crystal; space group; theory; result
CoPd2Y6; P2_1/c; DFT-r2SCAN; "yttrium 4d density of states at the Fermi energy per eV per yttrium atom 0.98; cobalt 3d density of states at the Fermi energy per eV per cobalt atom 0.36; palladium 4d density of states at the Fermi energy per eV per palladium atom 0.10"
CoNZr2; Cmcm; DFT-r2SCAN; "zirconium 4d density of states at the Fermi energy per eV per zirconium atom 0.46; cobalt 3d density of states at the Fermi energy per eV per cobalt atom 0.45; nitrogen 2p density of states at the Fermi energy per eV per nitrogen atom 0.096"
Ga3Mg2; P4/mbm; DFT-r2SCAN; "gallium 4s density of states at the Fermi energy per eV per gallium atom 0.080; gallium 4p density of states at the Fermi energy per eV per gallium atom 0.38"
Nb11Co4Ir9; Cmmm; DFT-r2SCAN; "niobium 4d density of states at the Fermi energy per eV per niobium atom 0.47; cobalt 3d density of states at the Fermi energy per eV per cobalt atom 0.45; iridium 5d density of states at the Fermi energy per eV per iridium atom 0.28"